Calculated properties

[r2SCAN+rVV10] Bi2IrVTe6 [P3]: volume = 30.0 Å³ per atom
[r2SCAN+U] NaFe21O32 [No. 5]: formation energy = -1.69 eV per atom
[r²SCAN] TaBeB [No. 194], (20-23) face: surface energy = 3.65 J/m²
[r²SCAN] ZnHfMoO6 [Pbcn]: net magnetic moment = 0.00 μB per atom
[r2SCAN+U] Mn5CrO6 [No. 131]: largest atomic moment = 3.97 μB, magnetisation = 0.00 T, lead of parallel spins over the best other order = -202 meV per magnetic atom
[r2SCAN+rVV10] SrYSnSb3 [No. 164]: volume = 31.8 Å³ per atom
[r2SCAN+rVV10] MgCr2ZrTe5 [No. 8]: volume = 26.1 Å³ per atom
[PET-OMATPES, in a cluster expansion on structures that the potential relaxed and DFT didn't] FePd6Au [Fm-3m], pair: Au Fe: ordering energy by a learned potential's cluster expansion = -37 meV per atom
[r2SCAN+rVV10] Zn2Nb2Te5 [No. 1] (remark: the magnetic order is undecided): net magnetic moment = 0.01 μB per atom
[r2SCAN+rVV10] Ge2SiP4 [No. 62]: computed band gap = 0.69 eV
[r²SCAN] Zn3Ge3N4 [No. 1]: formation energy = -0.21 eV per atom
[r²SCAN] L12 ZrPt3: bulk modulus = 242 GPa
[r2SCAN+rVV10] CuIn5S8 thiospinel: shear modulus = 29 GPa, Young's modulus = 77 GPa
[r2SCAN+U] Cs8Cu6ReF18 [No. 225] (remark: the magnetic order is undecided): net magnetic moment = 0.09 μB per atom
[r²SCAN] Hf2Mn2AlC3 [No. 194]: volume = 12.2 Å³ per atom
[r2SCAN+rVV10] Ge5Te3 [Cmcm]: net magnetic moment = 0.00 μB per atom
[r²SCAN] Co7Si [No. 225]: net magnetic moment = 1.44 μB per atom
[r²SCAN] TaB6 [No. 194]: net magnetic moment = 0.00 μB per atom
[r²SCAN] VMoC2 [No. 166]: density = 7.30 g/cm³, energy above competing phases = 99 meV/atom, cohesive energy = 6.67 eV/atom, states at Fermi level = 0.37 per eV per atom
[r2SCAN+rVV10] Zn3In4Te9 [No. 5]: bulk modulus = 33 GPa
[HSE] AlReO4 [No. 12]: formation energy = -2.19 eV per atom
[r2SCAN+U] LiVF3 [R3c]: lead of the best altermagnetic order over the best other = -3.6 meV per magnetic atom
[r2SCAN+rVV10] B8O3S6 [P321], (10-12) surface (remark: perhaps lowered by a distortion): surface energy = 0.54 J/m²
[r²SCAN] CuTiTaO5 [No. 4]: density = 5.56 g/cm³, cohesive energy = 6.46 eV/atom